First-principles data

r2SCAN run on TaPtGa (F-43m) finished: lattice constant a = 6.020 Å, density = 13.57 g/cm³, mean distance to the nearest neighbour = 2.607 Å